Calculated properties

Crystal & Symmetry & Functional & Result \\
\hline
La2TiCuAs2O2 & P-4m2 & r2SCAN & electrons per atom (filled shells, O 2p) 4.7; band centre from the Fermi level (filled shells, O 2p) -4.63 eV \\
AlHf4N3 & P6_3/mmc & r2SCAN & states at the Fermi level per eV per atom of its element (Al 3p) 0.14; states at the Fermi level per eV per atom of its element (Hf 5d) 0.35; states at the Fermi level per eV per atom of its element (N 2p) 0.071 \\
Sc2Ti2Sb2N & I4/mmm & r2SCAN & mean Bader basin volume (Sc) 11.9 Å³; mean Bader basin volume (Ti) 11.0 Å³; mean Bader basin volume (Sb) 35.0 Å³; mean Bader basin volume (N) 12.4 Å³ \\
Sc4Co2Ru & R-3m & r2SCAN & calculated band gap 0.00 eV \\
Tm2Mn2O7 & Fd-3m & r2SCAN+U & mean Bader charge (Tm) 2.23 e; mean Bader charge (Mn) 2.04 e; mean Bader charge (O) -1.22 e \\
CrFe3Al2 & Cmmm & r2SCAN & bulk modulus 138 GPa \\
Ti4Nb3Pt2 & P-3m1 & r2SCAN & plasma frequency 3.40 eV; rms Fermi velocity 3.62 ×10⁵ m/s; resistivity times mean free path 16.9 ×10⁻¹⁶ Ω m²; lowest plasma frequency 2.90 eV; highest plasma frequency 3.62 eV; resistivity times mean free path along best axis 14.7 ×10⁻¹⁶ Ω m² \\
YbNiH3 & Pm-3m & r2SCAN & wavelength (dip in reflectance) 720 nm; reflectance (dip in reflectance) 9 % \\
CaV4O4(PO4)4 & P-1 & r2SCAN+U & volume 11.6 Å³/atom \\
CuNiV4O12 & C2 & r2SCAN+U & electrons per atom (filled shells, O 2p) 4.8; band centre from the valence band top (filled shells, O 2p) -2.57 eV \\
SrCoIrP2 & I-4m2 & r2SCAN & formation energy -0.87 eV/atom \\
Mn2FeF8 & I-42m & r2SCAN+U & interband ε2 (0.5 eV) 1.6; interband ε2 (0.75 eV) 1.1; interband ε2 (1 eV) 1.1; interband ε2 (1.25 eV) 1.3; interband ε2 (1.5 eV) 2.3; interband ε2 (2 eV) 0.53 \\